First-principles data

| Crystal | Case | Theory | Remark | Result |
|---|---|---|---|---|
| structural model 3 of SiO2 on (001)-oriented Si | interstitial H (charge +1; 0.5 Å into the amorphous SiO2 from the interface; nearest its centre are H at 0.0 Å, Si at 1.5 Å and O at 2.4 Å) in a stack | PBEsol on HSE06 geometries | atoms' shifts narrowly missed their lab check; one small model of the interface; includes a wider rearrangement of the stack | defect-induced initial-state ΔEB(Si 2p) for one atom at a distance of 1.5 Å from the defect center 0.64 eV; defect-induced initial-state ΔEB(O 1s) for one atom at a distance of 2.4 Å from the defect center 0.71 eV; defect-induced initial-state ΔEB(O 1s) for one atom at a distance of 2.5 Å from the defect center 0.62 eV; defect-induced initial-state ΔEB(O 1s) for one atom at a distance of 2.6 Å from the defect center 2.44 eV; defect-induced initial-state ΔEB(O 1s) for one atom at a distance of 2.7 Å from the defect center 0.45 eV; defect-induced initial-state ΔEB(O 1s) for one atom at a distance of 2.9 Å from the defect center 0.42 eV |
| SiO2-capped Si0.75Ge0.25(001) pseudomorphically strained to silicon | O vacancy with added F (charge +1; 1.8 Å into the amorphous SiO2 from the interface; nearest its centre are F at 0.0 Å, Si at 1.7 Å and Si at 2.0 Å) in a stack | PBEsol on HSE06 geometries | atoms' shifts narrowly missed their lab check; one small model of the interface; the alloy is an ordered stand-in | defect-induced initial-state ΔEB(Si 2p) for one atom at a distance of 3.2 Å from the defect center 0.81 eV; defect-induced initial-state ΔEB(O 1s) for one atom at a distance of 3.3 Å from the defect center 0.35 eV; defect-induced initial-state ΔEB(O 1s) for one atom at a distance of 3.4 Å from the defect center 0.52 eV; defect-induced Si 2p BE shift without final-state effects (one atom 3.6 Å from the defect center, lower signed value of the 2 site types there) 0.47 eV; defect-induced chemical shift of the silicon 2p binding energy (initial state, one atom, higher-valued of 2 environments at 3.6 Å from the defect centre) 0.64 eV; defect-induced initial-state ΔEB(Si 2p) for one atom at a distance of 3.8 Å from the defect center 0.60 eV |
| HfO2/SiO2 on Si(110) | Si dangling bond (backed by three Si, a centre of the Pb family) (charge +1; 0.5 Å into the Si from the Si/SiO2 interface at the channel's upper face; nearest its centre are Si at 0.0 Å, O at 2.0 Å and Si at 2.3 Å) in a stack | PBEsol on HSE06 geometries | atoms' shifts narrowly missed their lab check; one small model of the interface | defect-induced initial-state ΔEB(Si 2p) for one atom at a distance of 0.0 Å from the defect center 1.92 eV; defect-induced initial-state ΔEB(O 1s) for one atom at a distance of 2.0 Å from the defect center 2.26 eV; defect-induced initial-state ΔEB(Si 2p) for one atom at a distance of 2.3 Å from the defect center 0.34 eV; defect-induced Si 2p BE shift without final-state effects (one atom 2.4 Å from the defect center, lower signed value of the 2 site types there) 0.37 eV; defect-induced chemical shift of the silicon 2p binding energy (initial state, one atom, higher-valued of 2 environments at 2.4 Å from the defect centre) 0.70 eV; defect-induced initial-state ΔEB(O 1s) for one atom at a distance of 3.0 Å from the defect center 0.32 eV |
| SiO2 on the {0001} faces of 4H-SiC (structural model 3) | Si dangling bond (backed by three C) with added F (charge 0; 0.1 Å into the amorphous SiO2 from the interface at the Si face (0001) of 4H-SiC; nearest its centre are F at 0.8 Å, Si at 0.8 Å and C at 2.2 Å) in a stack | PBEsol on HSE06 geometries | atoms' shifts narrowly missed their lab check; one small model of the interface | defect-induced initial-state ΔEB(Si 2p) for one atom at a distance of 3.3 Å from the defect center 0.02 eV; defect-induced initial-state ΔEB(O 1s) for one atom at a distance of 3.3 Å from the defect center -0.04 eV; defect-induced initial-state ΔEB(Si 2p) for one atom at a distance of 3.4 Å from the defect center 0.03 eV; defect-induced Si 2p BE shift without final-state effects (one atom 3.7 Å from the defect center, lower signed value of the 2 site types there) -0.05 eV; mean initial-state Si 2p core-level shift (CLS) in binding energy due to the defect for 2 atoms at 3.7 Å from its centre (higher in value of 2 inequivalent sets there) 0.05 eV; defect-induced initial-state ΔEB(Si 2p) for one atom at a distance of 3.8 Å from the defect center 0.05 eV |
| Si4O5N2/Si(001) stack | Si vacancy (charge 0; 0.6 Å into the Si from the interface; nearest its centre are Si at 1.3 Å, O at 1.4 Å and O at 2.1 Å) in a stack | PBEsol on HSE06 geometries | atoms' shifts narrowly missed their lab check; one small model of the interface; atoms move off their sites | defect-induced initial-state ΔEB(Si 2p) for one atom at a distance of 3.7 Å from the defect center 0.03 eV; defect-induced initial-state ΔEB(Si 2p) for one atom at a distance of 3.8 Å from the defect center -0.12 eV; defect-induced initial-state ΔEB(Si 2p) for one atom at a distance of 3.9 Å from the defect center 0.17 eV; defect-induced initial-state ΔEB(O 1s) for one atom at a distance of 4.0 Å from the defect center 0.04 eV; defect-induced initial-state ΔEB(N 1s) for one atom at a distance of 4.0 Å from the defect center 0.08 eV |